When gaseous WSF4 (from the crystal with space group Pca21, 8 formula units per primitive cell) is calculated with rev-vdW-DF2, the total dipole moment is 1.06 D and the lowest harmonic vibrational wavenumber is 122 1/cm.

When a C atom (in C11H24N3Zr; bonded to H, 2 C and Zr; one of 5 alike) of reacted ZrCp(NMe2)3 (turned into C11H24N3Zr (with H from the slab, on O)) on amorphous SiO2 with 4.1 OH per nm² (coverage 0.69 per nm²) is calculated with PBEsol ΔSCF on r²SCAN+rVV10 geometries (remark: not checked against measurements; one small patch, and a learned potential made the glass; the surface is metastable, as it has a lower form; other products may be lower), the core-level C 1s binding-energy shift (relative to C bonded to H, 2 C and Zr in gaseous ZrCp(NMe2)3) is -0.10 eV.

When vacancy-trapped fluorine in Ag (space group Fm-3m) (F adjacent to 12 Ag, relative to the vacancy-free host and F₂ gas) is calculated with r2SCAN (remark: not checked against measurements; it has a very soft mode at the vacancy, so its vibrations are rough), the ZPE-corrected solution energy is -1.75 eV.

We ran rev-vdW-DF2 on an ordered monolayer of the thiol C11H24S (R-SH → RS* + H*, R = undecyl, H* on a surface anion) on bare monoclinic HfO₂(001) substrate (surface density 2.53 molecules per nm², 2 in each cell) (remark: this kind of calculation missed its lab check; such tilts were far too large; includes a rearrangement of the surface) and found that its avg. tail tilt vs. surface normal is 65 °.

When slip by 1/6[11-2] on (111) in CdTe (space group F-43m) (in the glide set, under 2% tensile biaxial strain in the plane) is calculated with r2SCAN, the length of the slip vector, b is 2.731 Å.

We ran rev-vdW-DF2 on subsurface F_i beneath Ni/Si-terminated NiSi(111) (axes b < a < c, the most weakly bound atom of an adsorbed layer of 10.4 F atoms/nm² (8 per cell), with the others left on the surface, most stable site 2.15 to 4.3 Å deep) (remark: a host atom moved far off its site) and found that its z(F) − z(top atoms of clean surface) is -3.51 Å, its shortest F–Si distance is 1.81 Å, its shortest F–Ni distance is 2.08 Å, its nearest-neighbor F–F distance between this atom and the rest of the layer is 5.58 Å and its net Bader charge of F is -0.86 e.

We ran r2SCAN on an In atom (bonded to 5 O at 2.13 to 2.16 Å) in amorphous InGaZnO₄ with a low mass density of 4.75 g cm⁻³ (defect-free, melt-quenched sample 5) (remark: such values missed their lab check, which had only other elements; a learned potential made the glass) and found that its quadrupole coupling constant C_Q of ¹¹⁵In is 215 MHz and its EFG asymmetry parameter η is 0.67.

We ran PBEsol on Cd-substituted polar orthorhombic ZrO₂ with Cd on 9.38% of cation sites and 4.69% of the O sites vacant to compensate it (mechanically free, single Zr₂₉Cd₃O₆₁ SQS, monodomain, long axis as 1, polarization as 3, sign of P taken from the fluorite reference) (remark: not checked against measurements; the polar phase is strongly distorted) and found that its elastic stiffness C44 is 57 GPa, its elastic stiffness C55 is 50 GPa and its elastic stiffness C66 is 65 GPa.

When AlH3(NMe3) adsorbed on bare CoSi2(111), ending in a Si-Co-Si trilayer (coverage 0.91 per nm², reacted: split into AlC3H11N (on Co and Si) and H (on Co), 1 Al-H bond opened) is calculated with rev-vdW-DF2 (remark: not checked against measurements; other products may be lower), the reaction energy for chemisorption from the gas, with reaction at the surface (negative = exothermic) is -2.41 eV.

We ran r²SCAN-D4//ωB97X-D3(BJ) on the gas-phase dissociative ionization e⁻ + Ni(CO)3(PMe3) → Ni(CO)2(PMe3)⁺ + CO + 2 e⁻ (remark: not checked against measurements; the double hybrid and the other functionals disagree) and found that its 0 K thermochemical threshold energy is 8.80 eV.

When wurtzite Al₀.₇₅Sc₀.₂₅N with 16.7% Ga on the cation sublattice (film orientation (0001), -2% biaxial strain, Al₂₈Sc₁₂Ga₈N₄₈ simulation cell, one quasi-random structure) is calculated with r²SCAN+rVV10 (remark: not checked against measurements), the ε_⊥^S (static, E ⊥ c) is 9.11 and the clamped static relative permittivity along the c axis is 11.05.

We ran PBE0-D3(BJ)/SMD//B3LYP-D4 on Si–Si bond scission in Si(SiH₃)₂(OH)-SiH₃ (Si cluster model) by aqueous F⁻ in the presence of NH₄⁺ (extra explicit H2O: 3, etchant: 1 mol/L, preassociated, mechanism: associative) (remark: this method missed its lab check; the change with temperature is unreliable) and found that its log10 of the Eyring rate constant per bond (s⁻¹) at 80 °C and 1 M preassociated etchant is 1.1.

We ran ωB97M-V//ωB97X-D3(BJ) on the gas-phase reaction Hf(CH3O)(MeCp)2(CH3) + Si(NH2)4 → Hf(MeCp)2(CH3)(NH2) + Si(NH2)3(OCH3) (second reactant: a molecular model of an amino group; surface modeled: silicon nitride) (remark: not checked against measurements) and found that its singlet TS enthalpy at 298 K with respect to the isolated reactants (step 1 of 2) is -3.0 kJ/mol.

When gaseous WF6(NHMe2)⁺ (doublet, in loosely held pieces, cation of: (dimethylamine)hexafluorotungsten) is calculated with ωB97X-D3(BJ), the vibrational zero-point energy is 2.893 eV.

When the reaction O-H* + RuO4 → O-RuO3(OH)* on amorphous TiO2 with 4.1 OH per nm² (1.46 nm² cell, gas at 10 Pa) is calculated with transition-state theory on ωB97M-V//r²SCAN+rVV10 (remark: r2SCAN+rVV10 missed its lab check on sticking probabilities; its electronic state is in doubt; one patch of a glass that a learned potential made), the lg(k_rev/s⁻¹), T = 250 °C is 7.8.

We ran TASK on r²SCAN geometries on InGaZnO4 (R3m) with Ge on 25% of the Ga sites (3.1×10²¹ cm⁻³) (crystal with Ga and Zn in separate layers, periodic array of neutral dopants, at the undoped r2SCAN lattice, no spin-orbit coupling) (remark: the same calculation in HSE06 missed its lab check; the Fermi level is uncertain) and found that its Fermi energy E_F above the valence-band maximum (VBM) is 4.275 eV and its blue shift of the absorption edge is 1.613 eV.

We ran r²SCAN on r²SCAN+rVV10 geometries on a C atom (bonded to 3 H and C) of intact adsorbed BuNH2 on bare Cu(111) slab (adsorbed at an areal density of 1.14/nm²) (remark: the hole is probably overscreened in this small cell) and found that its Bader charge on C in the core-hole state, including the charge of the hole is -1.10 e and its number of electrons gained by the adsorbate on core-hole formation from Bader analysis, which overestimates the charge transfer is 0.34.

When Na on C's site in 4H-SiC (space group P63mc) (on the 2b site with 4 Si neighbours at a mean 1.88 Å) is calculated with r2SCAN (remark: the spin is unsure; this charge state isn't settled), the local magnetic moment on the Na atom in charge state +2, within its PAW sphere is 0.01 μ_B.

When Be on Zn's site in zinc-blende ZnSe (space group F-43m) (neutral) is calculated with HSE06 (partly with r²SCAN force constants) + T-matrix and Boltzmann transport (remark: the same calculation in r2SCAN missed its lab check; a lower structure may have been missed; this charge state may not be the stable one), the phonon thermal conductivity at 300 K and a defect density of 1 × 10¹⁷ cm⁻³ is 17.5 W/mK, the lattice component of the thermal conductivity at 300 K with 1 × 10¹⁸ defects per cm³ is 17.5 W/mK, the lattice thermal conductivity at 300 K for a defect concentration of 1 × 10¹⁹ cm⁻³ is 17.1 W/mK, the lattice heat conductivity for 1 × 10²⁰ defects per cubic centimetre at 300 K is 14.9 W/mK and the κ_L at 300 K with 1 × 10²¹ defects/cm³ is 9.03 W/mK.

We ran optB86b-vdW on r²SCAN geometries on dissolved W in IrO2 (space group P42/mnm) (rich limits set by the pure elements or spontaneous vacancies, ignoring other compounds) (remark: the same calculation in r2SCAN missed its lab check; this route is in doubt) and found that its equilibrium activation energy for diffusion by the Ir vacancy mechanism, relative to its most stable site (Ir-rich limit) is 6.52 eV and its equilibrium E_a for Ir-vacancy-assisted diffusion from the ground-state site, O-rich is 3.68 eV.

When electron-attachment-induced CH loss from gas-phase HC₃N giving NCC⁻ (parent molecule: cyanoacetylene) is calculated with r²SCAN-D4//ωB97X-D3(BJ) (remark: not checked against measurements), the 0 K thermochemical threshold energy is 6.24 eV.

When the reaction IiPr → C9H15N2* + H* (by C-H scission; IiPr = 1,3-diisopropylimidazol-2-ylidene) on Ru(0001) (clean surface) (cell footprint 1.01 nm²) is calculated with r²SCAN+rVV10 (remark: crowded by its periodic images), the C–H separation at the saddle point for the bond that breaks is 1.54 Å, the lower limit on the imaginary-mode wavenumber at the TS is 1042 1/cm and the zero-point vibrational energy (ZPVE) correction to the transition-state energy vs separated reactants is -0.27 eV.

We ran r²SCAN+rVV10 on ZrO₂:Al,Ge (P21/c monoclinic), Al on 12.5% and Ge on 6.25% of cation sites, compensating vacancies on 3.12% of O sites (fully relaxed Zr₂₆Al₄Ge₂O₆₂ supercell, one special quasi-random structure) and found that its mean net Bader charge of Al is 2.59 e, its mean net Bader charge of Zr is 2.68 e, its mean net Bader charge of Ge is 2.50 e and its mean net Bader charge of O is -1.37 e.

We ran r²SCAN-D4//ωB97X-D3(BJ) on the vapor-phase oxidative addition (OA) step RuCl₂(CO)₂ + HCl → RuHCl₃(CO)₂ (remark: the same calculation in ωB97M-V missed its lab check on activation energies) and found that its enthalpy of activation at 298 K (singlet pathway, from separated reactants) is 55.3 kJ/mol.